The 96 O atoms in InGaZnO4 in a low-density amorphous state at 5.24 g/cm³ (quenched sample no. 4, free of defects) was studied in r2SCAN meta-GGA (remark: not checked against measurements; a learned potential made the glass), where its mean initial-state O 1s core-level shift (CLS) of the 7 sites with 2 In and 2 Zn nearest neighbours, relative to the mean binding energy of all O sites equals 0.15 eV, its mean initial-state O 1s core-level shift (CLS) of the 3 sites with 3 In and 1 Zn nearest neighbours, relative to the mean binding energy of all O sites equals 0.03 eV, its mean initial-state O 1s core-level shift (CLS) of the 8 sites with 1 In and 2 Ga nearest neighbours, relative to the mean binding energy of all O sites equals 0.18 eV, its average initial-state O 1s binding energy shift of the 14 atoms coordinated by 1 In, 1 Ga and 1 Zn relative to the overall O average equals -0.02 eV, its average initial-state O 1s binding energy shift of the 3 atoms coordinated by 1 In, 1 Ga and 2 Zn relative to the overall O average equals 0.10 eV and its mean initial-state O 1s core-level shift (CLS) of the 5 sites with 1 In and 2 Zn nearest neighbours, relative to the mean binding energy of all O sites equals -0.50 eV.